Simulation summary

tetragonal SrIn2Se4 (I422, tetragonal) by LDA => computed bandgap 1.50 eV
trigonal LaScNi2Sn2 (P-3m1, trigonal) by rev-vdW-DF2 => electronic density of states near the Fermi level (within about 0.2 eV) 0.498 states/eV per atom
cubic Mg3Sr (Fm-3m, cubic) by r²SCAN => atomic volume 28.4 A^3/atom
Nb7Cu (P4/mmm), on the lattice of Nb7Au by PBEsol => computed bandgap 0.00 eV
orthorhombic YScIn2N4 (Cmmm, orthorhombic) by MACE-MPA-0 (machine-learned potential) => atomic volume 13.1 A^3/atom
monoclinic MgCd2BiClI2 (Pm, monoclinic) by HSE06 => atomic volume 39.8 A^3/atom
SrPt3Cu2 (P6/mmm) by PET-OMat-S (machine-learned potential) => bulk modulus B0 127 GPa
perovskite SrFeO3 by PBEsol => electronic density of states near the Fermi level (within about 0.4 eV) 0.240 states/eV per atom, spin polarization ratio near the Fermi energy -33.41 %, highest phonon frequency at q = 0 for the cell used in the calculation 608.4 cm-1, highest spin moment of any atom 2.676 Bohr magnetons [experimental value: ordered moment = 2.7 μB (perovskite, for Fe, 77 K, helical spin structure)]
hexagonal SrCuGe (P63/mmc, hexagonal), -0.8% biaxial strain in the (11-20) plane by PBEsol => electronic density of states near the Fermi level (within about 0.2 eV) 0.820 states/eV per atom, strain energy per atom 0.909 meV/atom, average of the two in-plane principal stresses (tension taken as positive) -0.656 GPa
SrVZnF6 (P312) by PBEsol => conduction-band effective mass 0.56 m_e
hexagonal Ca3ZnAl3Sn2 (P-62m, hexagonal) by PBEsol => electrical resistivity at 300 K 40.1 μΩ·cm
BeTe (F-43m), +1% biaxial strain in the (111) plane by PBEsol on HSE06 bands + spin-orbit coupling => direction-averaged μe at 300 K 336.4 cm2/V·s, average electron mobility in the strained plane at 300 K 351.2 cm2/V·s, electron mobility perpendicular to the strained plane at 300 K 306.8 cm2/V·s, μp at 300 K (isotropic average) 565.1 cm2/V·s, average hole mobility in the strained plane at 300 K 393.7 cm2/V·s, 300 K hole mobility in the direction normal to the strained plane 908.0 cm2/V·s [experimental value: unstrained BeTe (zincblende, F-43m): hole mobility = 20 cm²/(V s) (298 K)]
NaScCdH6 (P-6) by r²SCAN => conduction-band effective mass 0.53 m_e
tetragonal BaSrZn (P4/mmm, tetragonal) by r²SCAN => electrical resistivity at 300 K 39.9 μΩ·cm
tetragonal Pd6FeCoAg4 (I4/mmm, tetragonal) by EAM (force field) (remark: not the ground state) => polycrystalline transverse sound velocity 1.996 km/s, ΘD (elastic) 272.2 K
monoclinic InPS3 (C2/m, monoclinic) by r2SCAN+D4 => computed bandgap 0.61 eV
cubic Ca2AuPd (Fm-3m, cubic) by HSE06 => formation energy from the elements -0.74 eV per atom
Sc4HfTiIn6 (I4/mmm) by r²SCAN => atomic volume 21.6 A^3/atom
Pt4Se3S5 (P3m1) by LDA (remark: doubtful: the gap is so narrow that the bands may be crossed or inverted) => computed smallest direct gap 0.478 eV
TeSe3O8 (C2) by PBEsol => GH 19.77 GPa, VRH-averaged elastic modulus E 48.60 GPa, highest phonon frequency at q = 0 for the cell used in the calculation 823.7 cm-1, Poisson's ratio νH in the Hill approximation 0.229, polycrystalline longitudinal sound velocity 3.420 km/s, polycrystalline transverse sound velocity 2.027 km/s
VRhZn (P4/nmm) by r²SCAN => atomic volume 13.4 A^3/atom
tetragonal BeCd3S4 (I-42m, tetragonal) by r²SCAN => computed smallest direct gap 2.147 eV
trigonal ordered Ba0.5Ca0.5AgAs (P-3m1, trigonal), +1% biaxial strain in the (11-20) plane by HSE06 => atomic volume 25.4 A^3/atom
tetragonal GaAlPBi (P-4m2, tetragonal) by PET-OMAD-S (machine-learned potential) => second-order elastic constant C44 31.50 GPa, Poisson's ratio νH in the Hill approximation 0.318, polycrystalline longitudinal sound velocity 3.995 km/s, polycrystalline transverse sound velocity 2.065 km/s, ΘD (elastic) 234.2 K
orthorhombic ordered YIn1.5Al1.5 (Pmmm, orthorhombic) by r²SCAN => formation energy from the elements -0.45 eV per atom
rhombohedral Lu5N4 (R-3m, rhombohedral), on the lattice of Sc5N4 by r2SCAN+D3(BJ)-ATM => computed bandgap 0.00 eV
tetragonal ordered BaS0.25Se0.75 (P4/mmm, tetragonal) by PBEsol (remark: without LO-TO splitting) => ω_max(Γ) 192 cm-1
monoclinic ScBrI2 (Cm, monoclinic) by BEEF-vdW => atomic volume 49.5 A^3/atom
tetragonal Na2CdSnS4 (I-4, tetragonal) by vdW-DF3-opt1 => atomic volume 25.8 A^3/atom
trigonal MgCd2S3 (P-3m1, trigonal) by r2SCAN+D3(BJ) => computed bandgap 1.46 eV
trigonal SnTe (P3m1, trigonal) by mBEEF (remark: doubtful: it includes the strain energy of another functional's geometry) => formation energy from the elements -0.15 eV per atom [experimental value: SnTe (cubic, Fm-3m): formation enthalpy = -61.1 kJ/mol]
tetragonal Sc4Au4CuAg3 (I4mm, tetragonal) by r2SCAN+SOC => formation energy from the elements -0.62 eV per atom